{"compound": "Al2BP2As", "space_group": "I-4m2", "method": "PBEsol", "bulk modulus [GPa]": 98}
{"compound": "Hf3Mn2Fe", "space_group": "P4/mmm", "system": "(101) surface, 11.8 Å film", "method": "r²SCAN", "work function [eV]": 3.33}
{"compound": "BaYAgS2Se", "space_group": "Cmcm", "method": "HSE06", "calculated widest gap near the Fermi level [eV]": 2.336, "calculated gap between filled and empty levels [eV]": 2.336}
{"compound": "CuNi3Co6", "space_group": "Amm2, #38", "system": "point defect V_Co⁰ (next to 7 Co, 1 Cu and 4 Ni), supercell of 30 atoms", "method": "BEEF-vdW", "density of states within about 0.4 eV of the Fermi level [states/eV per atom]": 1.059, "spin polarisation near the Fermi level [%]": -71.06, "net spin moment of the cell [μB]": 34.2, "largest spin moment on one atom [μB]": 1.747}